First-principles data

| formula | system | method | remark | isotropic ²⁵Mg hyperfine coupling a [MHz] | axial ²⁵Mg hyperfine coupling b (A∥ = a + 2b) [MHz] |
|---|---|---|---|---|---|
| periclase (magnesium oxide) | F–Sc defect pair (F_O–Sc_Mg), charge +1, spin 1/2, about C2v symmetry, nucleus: Mg with 6 O at 2.10 to 2.13 Å, 2.97 Å from the atom with the most spin, mean of 2 alike | DD-PBE0 on HSE06 geometries | the isotropic part lacks core polarization | 0.68 | -0.20 |